Simulation summary

AsOF2 + F⁻ channel of DEA to gaseous AsOF3 / ωB97M-V//ωB97X-D3(BJ) (remark: not checked against measurements; unsure, as CCSD(T) disagrees) / thermochemical threshold energy at 0 K 0.91 eV
bare Mo(110), surface Mo atom (bonded to 10 Mo, and to B of the adsorbate; level with the adsorbate-free surface's top heavy atom) beside the adsorbed product of the step BH3 → BH2* + H*, coverage 0.89 per nm² / r²SCAN+rVV10 (remark: the product may have lower forms) / shortest bond length Mo-Mo 2.66 Å / longest bond length Mo-Mo 3.16 Å / bond length Mo-B (to the adsorbate) 2.67 Å
As-substituted 2H-WSe2 (P63/mmc, 1% of Se replaced, N_As = 3.2×10²⁰ cm⁻³), bulk layered crystal, periodic array of neutral dopants, at the undoped r2SCAN+rVV10 lattice, no spin-orbit coupling / LAK on r²SCAN+rVV10 geometries (remark: the same calculation in HSE06 missed its lab check) / calculated change in the band gap (undoped host with as many holes in jellium) 0.001 eV
unrelaxed (coherent) Si0.5Ge0.5(001)-(2×1) layer with the in-plane lattice of Si, −2.0% strain, H-terminated surface, reaction Si2H6(g) + H* → SiH3* + SiH4(g) (exchange with a surface group; the molecule's Si atom gives one of its own H atoms to the leaving group, and takes the surface's) at a surface Si atom, 2.36 nm² cell / transition-state theory on rev-vdW-DF2//r²SCAN+rVV10 (remark: not checked against measurements; one random arrangement of the alloy) / log10 of the rate constant of crossing the barrier in s⁻¹ (from the adsorbed state, 800 °C) 4.6
reaction Hf(N(CH3)2)2(NH3)* → Hf(N(CH3)2)(NH3)* + N(CH3)2* on Hf/N-terminated HfN(100) / harmonic transition-state theory on RPBE//rev-vdW-DF2 (remark: the program warned about an electronic state; a lower minimum than the products' lies just after the saddle) / log10 of the backward rate constant in s⁻¹ (300 °C, per site at unit coverages) 5.8
amorphous InGaZnO4 of low density (4.75 g/cm³), H atom (neighbours In at 1.76 Å (which has 4 O); nearest O at 2.71 and 2.75 Å) at interstitial H (charge -1; as H on metal; nearest metals In at 1.8 Å, Ga at 2.7 Å, Zn at 2.8 Å, Ga at 3.1 Å and In at 3.3 Å) / DFT-r2SCAN (remark: such values missed their lab check, which had only other elements; a learned potential made the glass; usually not the lowest form at this charge) / quadrupole coupling C_Q of ²H 0.053 MHz / field-gradient asymmetry η 0.10
gaseous TiCp(NMe2)3⁻, doublet, anion of: (cyclopentadienyl)tris(dimethylamido)titanium / ωB97X-D3(BJ) / zero-point energy 8.885 eV
TiN(111) terminated by a full O overlayer where the next N plane would sit, with one H per three O, reaction O-H* + AlMe2(OiPr) → O-AlMe(OiPr)* + CH4 (AlMe2(OiPr) = isopropoxodimethylaluminium), 0.93 nm² cell / rev-vdW-DF2//r²SCAN+rVV10 (remark: r2SCAN+rVV10 missed its lab check on barriers) / transition-state energy (relative to the separated reactants) -1.74 eV
beta-N4Si3, Mg(Si)-O(N) complex, charge -1, on the N site with 3 Si at 1.73 Å, atom: Mg with 3 N at 1.93 Å and 1 O at 1.98 Å, part of the defect / HSE06 ΔSCF on r²SCAN geometries (remark: such values missed their lab check, which had only other elements; the frozen core may make Mg's shifts 10 to 20% too large) / core-level Mg 2p binding-energy shift (relative to Mg on Si's site at charge -2) 1.28 eV
the gas-phase ligand exchange WOF4 + Si2H6 → WH(O)F3 + SiH3SiH2F / PBE0-D3(BJ)//ωB97X-D3(BJ) (remark: not checked against measurements) / reaction enthalpy at 298 K 20.2 kJ/mol
an isolated pair of neutral Pd and La atoms, lowest electronic state found, classical scattering by the repulsive part of the potential, by centre-of-mass energy / scalar-relativistic r²SCAN (remark: not checked against measurements) / momentum-transfer cross section (at 100 eV) 5.05 Å² / momentum-transfer cross section (at 300 eV) 3.43 Å² / momentum-transfer cross section (at 1000 eV) 2.01 Å² / momentum-transfer cross section (at 3000 eV) 1.09 Å²
AlBr2I adsorbed on an aluminum-terminated γ-TiAl(110) slab / detailed balance with unit sticking on r²SCAN+rVV10//rev-vdW-DF2 (remark: the same calculation in rev-vdW-DF2 missed its lab check on binding energies; the slab's lower magnetic state isn't used) / log10 of the desorption rate constant in s⁻¹ (200 °C) -6.4 / log10 of the desorption rate constant in s⁻¹ (300 °C) -2.3 / log10 of the desorption rate constant in s⁻¹ (400 °C) 0.5